Calculated properties

r2SCAN+U run on double perovskite Ba2MnWO6(1 0 0) in Fm-3m, #225, outermost layer MnWO4, subsurface O, from the bulk band edges finished: electron affinity = 3.14 eV
r²SCAN run on 14H-SiC(11-20) in P3m1, #156, outermost layer SiC, subsurface SiC, from the bulk band edges finished: electron affinity = 3.96 eV; vs measured: SiC (4H, P63mc): electron affinity 3.7 eV